Simulation summary

When a C atom (in C2H6N; bonded to 3 H and N; C-N 1.44 Å; one of 3 alike) of the adsorbed product of the step Hf(NMe2)3* → Hf(NMe2)2* + NMe2* (earlier: Hf(NMe2)4 dissociates at its bond to NMe2) on bare monoclinic ZrO2(-111) (coverage 0.75 per nm²) is calculated with r2SCAN ΔSCF on r2SCAN+rVV10 geometries (remark: its lab check passed, but had no case like this; the product may have lower forms), the C 1s BE (vs. E$_{vac}$ of the adsorbate-free surface, one-point calibration to experiment) is 290.20 eV.
We ran rev-vdW-DF2 on r2SCAN+rVV10 geometries on the reaction B-O + CH3OH → B-OCH3 + H-O of one molecule with one B-O bond in borophosphosilicate glass with three B and two P to 14 Si (modelled as Si28B6P4O75) (at one 1.38 Å bond picked for a low transition state, with the attacked B bonded to 3 O, and the leaving O to 1 B and 1 Si at an angle of 127° to the bond) (remark: not checked against measurements; the glass is a bond-switching model) and found that its energy of the molecular precursor state relative to the gas-phase molecule plus the empty glass is -0.60 eV.
We ran PBEsol on HSE06 geometries on an As–B defect pair (AsN–BGa) in gallium mononitride (GaN) (charge +1, spin 1/2, about Cs symmetry, nucleus: Ga with 4 N at 1.95 to 2.10 Å, 3.12 Å from the atom with the most spin) (remark: the isotropic part lacks core polarization) and found that its ⁶⁹Ga isotropic hyperfine coupling is -12.2 MHz and its ⁶⁹Ga anisotropic hyperfine parameter b (A∥ = a + 2b) is 1.92 MHz.
We ran HSE06 hybrid DFT on interstitial O near the interfaces of the Si(001)/SiO$_{2}$/Hf$_{0.5}$Zr$_{0.5}$O$_{2}$ stack (interface 4, lower Si (001) face/SiO$_{2}$, 0.1 Å on the Si side, 2 Si coordination for charge 0, 2 Si coordination for charge -2) (remark: one site in one model; one charge is only metastable; the defect moves or rebonds away from this site; not converged with the cell's size; its depth differs with its charge; this method missed its lab check) and found that its (0/-2) charge transition level above the Si VBM is 1.98 eV, its distance of the (0/-2) trap level below E$_{C}$ of Si is -0.85 eV, its thermodynamic charge-state transition energy (0/-2) measured from the valence band top of amorphous Hf$_{0.5}$Zr$_{0.5}$O$_{2}$ is 5.26 eV, its trap depth below the conduction band of amorphous Hf$_{0.5}$Zr$_{0.5}$O$_{2}$, 0/-2 transition is 0.04 eV, its thermodynamic charge-state transition energy (0/-2) measured from the valence band top of amorphous SiO$_{2}$ is 5.79 eV and its trap depth below the conduction band of amorphous SiO$_{2}$, 0/-2 transition is 1.68 eV.